Simulation summary

## Sr2ZnGa [Fm-3m]
DFT-r2SCAN results
average atomic basin volume of strontium from Bader analysis: 21.5 Å^3
average atomic basin volume of zinc from Bader analysis: 34.1 Å^3
average atomic basin volume of gallium from Bader analysis: 39.9 Å^3

## Hf4Rh3Cu [I4/mmm]
DFT-r2SCAN results
average atomic basin volume of hafnium from Bader analysis: 13.7 Å^3
average atomic basin volume of rhodium from Bader analysis: 22.0 Å^3
average atomic basin volume of copper from Bader analysis: 16.2 Å^3

## orthorhombic NpMnO4 [Cmmm]
r²SCAN+U results
average atomic basin volume of manganese from Bader analysis: 9.1 Å^3
average atomic basin volume of neptunium from Bader analysis: 14.6 Å^3
average atomic basin volume of oxygen from Bader analysis: 13.0 Å^3

## monoclinic MnSrKBr5 [C2/c]
r²SCAN+U+rVV10 results
average atomic basin volume of potassium from Bader analysis: 23.8 Å^3
average atomic basin volume of strontium from Bader analysis: 19.5 Å^3
average atomic basin volume of manganese from Bader analysis: 15.3 Å^3
average atomic basin volume of bromine from Bader analysis: 45.0 Å^3